Computed values

With PBEsol on HSE06 geometries, we obtain for Na on Sr's site next to Na on Sr's site in tetragonal SrTiO3 [I4/mcm] (charge -1, spin 1/2, about C1 symmetry) (remark: this charge is never the stable one; some of the distortion may be the host's own) a net spin on all the Na atoms of 0.00 electrons, a net spin on all the O atoms of 1.09 electrons, a net spin on all the Sr atoms of -0.01 electrons and a net spin on all the Ti atoms of -0.08 electrons.